Calculated properties

1. gas-phase reaction MoCpMe(CO)3 → MoCp(CO)3 + Me: PBE0-D3(BJ) DH_298 (bond dissociation enthalpy) 187.0 kJ/mol, reaction entropy at 298 K and 1 bar 170 J/(mol K)
2. the gas-phase reaction PbH → Pb + H: ωB97M(2)//PBE0-D3(BJ) (remark: spin-orbit coupling is treated only roughly) DH_298 (bond dissociation enthalpy) 177.2 kJ/mol
3. the gas-phase reaction Mo(iPr)F5 → MoF5 + iPr: CCSD(T)//PBE0-D3(BJ) DH_298 (bond dissociation enthalpy) 122.1 kJ/mol
4. gas-phase reaction Sb(SiMe3)Cl2 → SbCl2 + SiMe3: ωB97M-V//PBE0-D3(BJ) DH_298 (bond dissociation enthalpy) 250.0 kJ/mol, Δ_rG (298 K, 1 bar) 198 kJ/mol, Δ_rG (500 K, 1 bar) 160 kJ/mol, Δ_rG (700 K, 1 bar) 124 kJ/mol